Q: What does r2SCAN give for Sc4Rh2PtAu (R-3m)?
A: The worst-axis resistivity scaling figure of merit ρ0 × λ is 9.59 ×10⁻¹⁶ Ω m².

Task: estimate the r2SCAN result for MoRhP (P-62m).
Answer: worst-axis resistivity scaling figure of merit ρ0 × λ 33.3 ×10⁻¹⁶ Ω m²

Task: estimate the r2SCAN result for Ti8Zn2C3N3 (P-3m1).
Answer: worst-axis resistivity scaling figure of merit ρ0 × λ 71.2 ×10⁻¹⁶ Ω m²

Task: estimate the r2SCAN result for Zr4WZn3 (P4/mmm).
Answer: worst-axis resistivity scaling figure of merit ρ0 × λ 29.1 ×10⁻¹⁶ Ω m²